Li2TiBr6 (P-31m)
functional: r²SCAN+rVV10
theoretical band gap E_g: 1.92 eV